DFT results

DFT-r2SCAN gives ZrRhCuGa in F-43m an interband ε2 (3 eV) of 15 and an interband ε2 (5 eV) of 14.
DFT-r2SCAN gives CaMg2 in Fd-3m an interband ε2 (0.5 eV) of 63, an interband ε2 (0.75 eV) of 53, an interband ε2 (1 eV) of 41, an interband ε2 (1.25 eV) of 23, an interband ε2 (1.5 eV) of 11 and an interband ε2 (2 eV) of 4.0.
DFT-r2SCAN predicts that Mg5Rh6Te in Cmmm has an interband ε2 (3 eV) of 10 and an interband ε2 (5 eV) of 7.4.
DFT-r2SCAN gives SrIn2Sn2 in P-3m1 an interband ε2 (0.5 eV) of 16, an interband ε2 (0.75 eV) of 8.0, an interband ε2 (1 eV) of 7.3, an interband ε2 (1.25 eV) of 11, an interband ε2 (1.5 eV) of 19 and an interband ε2 (2 eV) of 24.
DFT-r2SCAN gives DyRh3C in Pm-3m an interband ε2 (3 eV) of 17 and an interband ε2 (5 eV) of 12.
DFT-r2SCAN gives Zr3TaN2 in Cmcm an interband ε2 (0.5 eV) of 32, an interband ε2 (0.75 eV) of 28, an interband ε2 (1 eV) of 23, an interband ε2 (1.25 eV) of 19, an interband ε2 (1.5 eV) of 17 and an interband ε2 (2 eV) of 14.
r2SCAN+rVV10 predicts that Sn4Bi2Sb in R-3m has an interband ε2 (3 eV) of 3.3 and an interband ε2 (5 eV) of 2.1.
DFT-r2SCAN gives Mg2NiPdAs2 in Ibam an interband ε2 (3 eV) of 11 and an interband ε2 (5 eV) of 8.4.